| Compound | Case | Method | Remark | Result |
|---|---|---|---|---|
| hydrogen-passivated Si(110) surface with one H per outermost Si atom | Cl atom (in Cl2HMoO2; bonded to Mo; one of 2 alike) of reacted MoO2Cl2 (turned into Cl2HMoO2 (with H from the slab, on Si)), adsorbate coverage of 0.80 per nm² | PBEsol ΔSCF on r2SCAN+rVV10 geometries | not checked against measurements; other products may be lower; less sure, as electrons probably drifted into a level that the hole pulls down; a charge-transfer final state, so the main line may lie higher | Cl 2p3/2 binding energy shift relative to Cl bonded to Mo in gas-phase MoO2Cl2 -3.28 eV |
| clean (0001) facet of Ru | reaction RuCpEt(CO)2 → Ru(C5H5)Et(CO)* + CO* (RuCpEt(CO)2 = dicarbonyl(cyclopentadienyl)(ethyl)ruthenium) at a full inhibitor layer of acetylacetone (enol) (bound by Hacac → C5H7O2* + ½ H2; 2.5 per nm²), 10 Pa gas pressure, 1.57 nm² cell | transition-state theory on rev-vdW-DF2//r2SCAN+rVV10 | not checked against measurements; from a constrained structure, not a true saddle; the inhibitors move aside, over an unknown barrier; the product can fall back, so it assumes a further step that takes 1 s; with estimated vibrations | log10 of the net turnover frequency in s⁻¹ at 150 °C, neglecting competing reactions -15.5; log10 of the net turnover frequency in s⁻¹ at 250 °C, neglecting competing reactions -15.3; log10 of the net turnover frequency in s⁻¹ at 350 °C, neglecting competing reactions -15.2 |
| clean Pt(111) single-crystal surface | ordered monolayer of the thiol C18H38S (R-SH → RS* + ½ H2, R = octadecyl) | rev-vdW-DF2 | this kind of calculation missed its lab check | grafting density giving the lowest per-molecule energy (of 3.75, 4.28 and 5) 3.75 molecules/nm² |
| Cu substituting for W in free-standing monolayer 2H-WSe2 | - | rev-vdW-DF2 | such values missed their lab check | (−1/−2) double acceptor level above the valence band 1.84 eV; (−1/−2) double acceptor level below the conduction band -0.24 eV; vacuum-referenced (-1/-2) charge transition level -3.47 eV |